First-principles data

Crystal & Space group & Case & Theory & Harmonic average of the effective mass of holes over crystal directions [m0] & Energy relative to the unstrained structure [meV per atom] & σ (uniaxial, tension positive) [GPa] \\
\hline
Zn2MoO4 & C2/c, #15 & uniaxially strained by +1.2% along [010] & DFT-r2SCAN & 0.373 & 0.240 & 0.808 \\